| formula | space group | theory | remark | energy of mixing from KInTe2 and KAlTe2 in the I4/mcm structure [meV/atom] |
|---|---|---|---|---|
| K₂AlInTe₄ | I4̄2m, #121 | HSE03 | doubtful: it includes the strain energy of another functional's geometry | 2.191 |